Computed values

Formula; Symmetry; Case; Method; Remark; Result
reaction Ru(dmpd)2* → Ru(dmpd)* + dmpd* on Ru(0001) precovered with 7.5 NH per nm²; -; 1.59 nm² cell, dmpd: 2,4-dimethylpentadienyl; harmonic transition-state theory on optB88-vdW//rev-vdW-DF2; "the same calculation in rev-vdW-DF2 missed its lab check on clean surfaces' barriers; the layer has a lower arrangement that the search missed; the saddle has no imaginary mode on a rigid slab; the saddle is mainly another motion than the bond's breaking; may be too fast, as any rise to the separated fragments isn't counted"; "log10(k1/s⁻¹), forward step, T = 200 °C -6.6; log10(k1/s⁻¹), forward step, T = 300 °C -3.3; log10(k1/s⁻¹), forward step, T = 400 °C -1.0; log₁₀ of the reaction probability per gas-surface collision at 300 °C, without blocking by the layer -16.8"
the gas-phase ligand exchange ReCl5 + SiH2Cl2 → ReHCl4 + SiHCl3; -; -; r2SCAN-D4//ωB97X-D3(BJ); "not checked against measurements; strong spin-orbit coupling is left out"; H(TS) − H(separated reactants) at 298 K on the triplet (S = 1) surface 53.7 kJ mol⁻¹
Ru2Al3; I4/mmm; anti-site disordering, long-range order parameter 0.50, where 1 is ordered and 0 random, begun with parallel moments, atoms at rest, averaged over directions; LDA + Kubo-Greenwood on PBEsol geometries; "not checked against measurements; a cell changed shape, which a film might not allow; relaxed without spin"; "spin-up residual resistivity (spin parallel to the initial moments) 470 μΩ·cm; single-spin-channel residual resistivity ρ0 (spin antiparallel to the initial magnetisation) 470 μΩ·cm"
clean (2 × 1) Ge(001) surface; -; "band of the twist of SiH2 bonded to C and Ge (mixed with the rock of CH3 bonded to Si; one mode per cell) at the reacting site after the step SiH3CH3(g) → SiH2CH3* + H* (at the two atoms of one dimer (bare Ge and bare Ge)), 2.6 nm² cell"; GGA-PBEsol; "not checked against measurements; the product may have lower forms; rough, from few k-points"; absolute IR intensity A per cell (E ∥ surface, both directions summed) 24 km/mol
wurtzite aluminum nitride; -; C dopant on a N site adjacent to a Li dopant on an Al site, charge -2, spin 1/2, about C3v symmetry, nucleus: Li with 3 N at 1.99 to 2.00 Å and 1 C at 2.21 Å, part of the defect, 2.21 Å from the atom with the most spin; HSE; -; p contribution to the site's PAW-sphere spin magnetisation 0.008 electrons
one Ne atom on free-standing graphene with a divacancy whose 4 rim atoms each carry one H; -; at the transition state for passing through; r2SCAN+rVV10; -; "pore expansion, average in-plane shift of the nearest H atoms away from the guest 0.23 Å; displacement of the most displaced sheet atom 0.60 Å; substrate deformation energy 1.51 eV; total magnetic moment μ_tot (spin contribution) 0.00 μB"
Si(111) slab with H atoms on the remaining surface sites; -; band of the Ge-H stretch of GeH bonded to three Si (one mode per cell) at the reacting site before the step Cl* + H* → HCl(g) (at two neighbouring top atoms (Ge-Cl and Ge-H)), 1.2 nm² cell; GGA-PBEsol; -; average length of the bonds undergoing the stretching vibration 1.546 Å
atomic N on the Mo/Si-terminated tetragonal MoSi2(110) surface; -; 1.9 N atoms/nm², most stable site; rev-vdW-DF2; -; "maximum host-atom displacement 0.21 Å; deformation energy E_def of the host lattice 0.34 eV"
α-alumina; R-3c; Ca dopant on an Al site adjacent to a Ca dopant on an Al site, charge -1, spin 1/2, about C1 symmetry, nucleus: Al with 6 O at 1.85 to 1.98 Å, 2.76 Å from the atom with the most spin; HSE; the isotropic part lacks core polarization; "smallest-magnitude principal value of the ²⁷Al hyperfine tensor -9.77 MHz; aluminum-27 A-tensor principal value ranked second by magnitude -11.5 MHz; ²⁷Al principal hyperfine constant Aii (largest in magnitude) -12.3 MHz"
amorphous gallium-zinc oxide (5:1 Ga:Zn); -; "O atom (bonded to 3 Ga; 3.07 Å from the defect) at an O vacancy (charge 0; the missing O was bonded to 3 Ga; nearest metals Ga at 1.5 Å, Ga at 1.6 Å, Ga at 2.2 Å, Ga at 3.1 Å and Zn at 3.5 Å)"; HSE06 on r2SCAN geometries; "such values missed their lab check; a learned potential made the glass"; ¹⁷O quadrupolar coupling constant C_Q 5.16 MHz
InN(0001) with H background coverage around the reaction site; -; reaction AlCH3(g) + NH2* → NH(AlH(CH3))* (insertion in a surface bond) at a surface In atom, H on three top atoms in four, a neighbouring In bears H, 1.30 nm² cell; RPBE//r2SCAN+rVV10; "not checked against measurements; its electronic state is in doubt; the path was followed in a higher electronic state; the surface has already gained unpaired spins; the surface rearranged as it relaxed"; activation energy from the adsorbed state 1.42 eV
amorphous In-Ga oxide (In:Ga = 1:5); -; "O atom (bonded to 3 Ga; 3.66 Å from the defect) at an O vacancy (charge +2; the missing O was bonded to 1 In and 2 Ga; nearest metals Ga at 2.1 Å, In at 2.3 Å, Ga at 3.1 Å, Ga at 3.5 Å and In at 3.6 Å)"; HSE06 on r2SCAN geometries; "such values missed their lab check; a learned potential made the glass"; ¹⁷O quadrupolar coupling constant C_Q -5.27 MHz
gaseous Nb(NH2)2; -; name: diamidoniobium; G0W0@ωB97X-D3(BJ)//ωB97X-D3(BJ); not checked against measurements; "vertical ionization energy from occupied level 1 (counted from the HOMO, degenerate levels as one) 6.7 eV; vertical ionization energy from occupied level 2 (counted from the HOMO, degenerate levels as one) 6.9 eV; vertical ionization energy from occupied level 3 (counted from the HOMO, degenerate levels as one) 6.9 eV; vertical ionization energy from occupied level 4 (counted from the HOMO, degenerate levels as one) 9.5 eV; vertical ionization energy from occupied level 5 (counted from the HOMO, degenerate levels as one) 10.0 eV; vertical ionization energy from occupied level 6 (counted from the HOMO, degenerate levels as one) 12.3 eV"
the reaction O3* → O2* + O* on Rh(111) precovered with 9.9 O per nm²; -; 1.01 nm² cell; harmonic transition-state theory on optB88-vdW//rev-vdW-DF2; "the same calculation in rev-vdW-DF2 missed its lab check on clean surfaces' barriers; the layer rearranges into a higher form than its reference, and a lower one may exist; the saddle has no imaginary mode on a rigid slab; the search may have missed a lower arrangement of the layer"; log10 of the reverse reaction rate per site in s⁻¹ at unit coverages and 300 °C -0.9
clean Mo(110); -; "band of the rock of CH3 bonded to C (mixed with the bend of CH bonded to two C and N; C-C stretch of CH3 bonded to C; the 2nd highest in wavenumber of 8 such; 4 modes per cell) at the reacting site after the step SiH3(NiPr2) → SiH3* + NiPr2*, 1.1 nm² cell"; rev-vdW-DF2; "not checked against measurements; the product may have lower forms"; infrared band strength per cell for out-of-plane polarisation 0.1 km/mol
intermediate of the gas-phase ligand exchange Ni(CH2CHCH2)Cp + SiF4 → NiCpF + SiF3CH2CHCH2; -; singlet, with both the old and the new bonds; ωB97X-D3(BJ); -; "r_Si–C (bond formed during the reaction) 1.90 Å; bond order (Mayer) of the Si–C bond formed on going from reactants to products 0.99"
beta-Si3N4 (10-10) (clean surface); -; "Cl atom (bonded to Hf, and to Si of the surface; one of 2 alike) of intact adsorbed HfCl4, coverage 0.76 per nm²"; r2SCAN on r2SCAN+rVV10 geometries; "partly dissociated, with a bond stretched by over 18%; at best metastable, as a reacted form is lower"; "initial-state Bader charge of Cl (no core hole) -0.72 e; Bader charge of Cl with the core hole (hole charge included) 0.00 e; Bader electron gain ΔN of the adsorbate in response to core ionization (overestimates the transferred charge) 0.22"
SiH2I2(ads) → SiH2I(ads) + I(ads) on Si-terminated NiSi2(111) at an I precoverage of 6.1 nm⁻²; -; 1.15 nm² cell; r2SCAN+rVV10//rev-vdW-DF2; not checked against measurements; ΔE of reaction with adsorbates at infinite separation -0.11 eV
an extra W atom in amorphous Si3N4; -; charge +4, Fermi level at mid-gap, mean over cells' lowest sites; DD-PBE0 on r2SCAN geometries; "not checked against measurements; a learned potential made the glass; the guest binds to a flaw of the glass in some cells; the glass settled further in some cells"; solution energy relative to an isolated W atom -1.62 eV
surface Al(CH3)3 splitting into Al(CH3)2 and CH3, all adsorbed, on Al-terminated θ-CuAl2(001) precovered with 2.2 hfac per nm²; -; 1.83 nm² cell, hfac: hexafluoroacetylacetonate; r2SCAN+rVV10//rev-vdW-DF2; "this method puts whole depositions too far uphill; the layer rearranges into a lower form than its reference; the surface itself rearranges; the layer has a lower arrangement that the search missed; the search may have missed a lower arrangement of the layer"; ΔE of reaction with adsorbates at infinite separation -0.65 eV
surface reaction Al(CH3)2Cl* → Al(CH3)Cl* + CH3* on η2 CuAl(001) (Al/Cu termination, b < c < a setting); -; -; harmonic transition-state theory on rev-vdW-DF2; this method missed its lab check on barriers; "log10(k1/s⁻¹), forward step, T = 200 °C 7.1; log10(k1/s⁻¹), forward step, T = 300 °C 8.1; log10(k1/s⁻¹), forward step, T = 400 °C 8.8; log10 of the reverse reaction rate per site in s⁻¹ at unit coverages and 300 °C 6.1; log10 γ at 300 °C, γ = reaction probability per gas-surface collision 0.0"
Ir(acac)(CO)2* → Ir(acac)(CO)* + CO* on Ir(211) with 5.5 H per nm² preadsorbed; -; 1.82 nm² cell, acac: acetylacetonate; RPBE//rev-vdW-DF2; "an adsorbed state may be short-lived; the top lies below the separated reactants or products"; activation energy (Ea) relative to the adsorbed reactant state -0.01 eV
amorphous indium-zinc oxide (1:5 In:Zn); -; "Zn atom (neighbours O at 1.93, 2.00 and 2.07 Å; H at 1.62 Å; nearest metal Zn at 2.57 Å; 1.62 Å from the defect) at an O vacancy holding one H (charge +1; as H on metal; the missing O was bonded to 4 Zn; nearest metals Zn at 1.9 Å, Zn at 2.0 Å, Zn at 2.1 Å, Zn at 3.1 Å and Zn at 3.1 Å)"; LAK on r2SCAN geometries; "such values missed their lab check; a learned potential made the glass"; "electric quadrupole interaction constant C_Q(⁶⁷Zn) 19.0 MHz; electric-field-gradient (EFG) asymmetry η 0.32"
reactant complex (RC) of the protolysis Ta(CH3)3Cl2(g) + N2H4(g) → Ta(NH2NH)(CH3)3Cl(g) + HCl(g); -; singlet; r2SCAN-D4//ωB97X-D3(BJ); not checked against measurements; H − H(separated reactants) at 298 K -52.9 kJ mol⁻¹